DFT results

r2SCAN predicts that monoclinic GaTbF4 (110) (Cm) has a specific surface energy of 0.29 J/m^2.
r2SCAN predicts that orthorhombic IrNi2 (Cmcm) has a maximum local moment m_max of 0.87 μ_B, a magnetisation μ0M of 0.77 T, a modulus of the electron spin polarization P(EF) of 38 % and a lowest energy among non-FM spin configurations, referenced to FM of 51 meV per magnetic atom.
r2SCAN predicts that Zr2InC (R-3m) has a magnetization M of 0.00 μ_B/atom.
r2SCAN gives SiN2 (Pa-3) a shear modulus G of 369 GPa and an elastic modulus of 820 GPa.
Meep, on r2SCAN with the gap of HSE06 gives trigonal BiLaCa2Te2 (P-3m1) (gap: HSE06, wavelength: 237, period: 100, width: 30, height: 150) a polarization extinction ratio (PER) of the wire grid at 237 nm of 33.9 dB and a transmittance of the wire-grid polariser at a wavelength of 237 nm of 41 %.
phonons alone in r2SCAN, at 300 K predicts that orthorhombic NiV3B5 (Cmcm) has an electron λ_mfp (300 K, r2SCAN) of 5.0 nm.
r2SCAN gives the (112) surface of Fe3Pt (Immm) a work function φ of 4.74 eV.
r2SCAN, at 0 K, by one route gives monoclinic zinc metatitanate (C2/m) a Psp of 0 μC cm⁻².
r2SCAN+rVV10 gives the (011) surface of Al3Si10P3 (Pmm2) (remark: may be polar) a specific surface energy of 1.51 J/m^2.
r2SCAN predicts that the (20-1) surface of CoNiP6 (C2/m) (no spin) has a specific surface energy of 1.16 J/m^2.
r2SCAN+U gives trigonal V4Nb2O9 (P-3c1) a density of 5.34 g cm⁻³ and a decomposition energy ΔEd (compound minus competing phases) of -8 meV per atom.
a fit to the RPA's screening (on r2SCAN's bands) gives orthorhombic AuKS (Cmcm) a range-separation parameter μ of 1.21 Å⁻¹.
r2SCAN+rVV10 gives monoclinic In3SbTe3 (20-1) (Cm) (remark: may be polar) a specific surface energy of 0.45 J/m^2.
r2SCAN predicts that TeO2 (Fm-3m) has a theoretical band-gap energy of 1.00 eV. As measured, TeO2 (amorphous) has an optical gap of 3.79 eV (UV optical absorption).
r2SCAN predicts that hexagonal Ti4AlN3 (P6_3/mmc) has a shear modulus G of 164 GPa and an elastic modulus of 391 GPa. Experimentally, Ti4AlN3 (P63/mmc) has a shear modulus of 127 GPa (polycrystal, less than 1 vol% TiN) and a Young's modulus of 310 GPa.
r2SCAN with independent particles and HSE06's gap, at 589 nm predicts that monoclinic mercury(I) tungstate (P2_1/c) has a refractive-index anisotropy Δn at 589 nm (when below the direct energy gap) of 0.249 and a sub-direct-gap refractive index n(589 nm) of 2.14.